r²SCAN run on Al3Ge2La2LuNi [Amm2, no. 38] finished: distance from Ni to its farthest first-shell neighbor = 2.982 Å
SevenNet-l3i5 (machine-learned potential) run on BiMoN3 [Ama2, no. 40], ε_[100] = +1%, uniaxial finished: V/N = 16 Å3/atom
r2SCAN+rVV10 run on S2Se2SnW [P-3m1, no. 164] finished: V/N = 22 Å3/atom
HSE run on Ba2Sc2O5 [P4/mmm] finished: V/N = 16 Å3/atom